Crystal  Space group  Case  Method  Remark  Isotropic ²⁷Al hyperfine coupling a [MHz]  Axial ²⁷Al hyperfine coupling b (A∥ = a + 2b) [MHz]
wurtzite AlN  P63mc  Al-site Zn, charge +1, spin 1, about Cs symmetry, nucleus: Al with 4 N at 1.87 to 1.93 Å, 1.93 Å from the atom with the most spin  PBEsol on HSE06 geometries  the isotropic part lacks core polarization  -6.86  0.66
corundum (Al2O3)  -  Al-site Ga adjacent to Al-site La, charge +1, spin 1/2, about C1 symmetry, nucleus: Al with 6 O at 1.83 to 1.95 Å, 1.92 Å from the atom with the most spin  r2SCAN on HSE06 geometries  the isotropic part lacks core polarization  -12.0  1.71